DFT results

r²SCAN+rVV10 gives Ba4As3 (I-43d) a formation energy of -1.32 eV/atom.